DFT results

compound	space group	system	functional	remark	result
Zr3Au3Cu2	P-62m	(10-10) surface, 11.9 Å film	HSE	doubtful: it includes the strain energy of another functional's geometry	surface formation energy 1.56 J/m2
TaNb2WSe8	Pmm2	Se_Ta^{×} center, 48-atom cell, chemical potentials of the pure elements	HSE06+D3(BJ)	doubtful: it includes the strain energy of another functional's geometry	formation energy E_f 3.54 eV
WPt5	Cmmm	(100) slab, d_slab = 5.8 Å	PET-OMat-S (machine-learned potential)	-	surface formation energy 2.16 J/m2
BeZnTe2	I-42d	(110) slab, d_slab = 6.2 Å	WC	-	VBM depth below vacuum 5.44 eV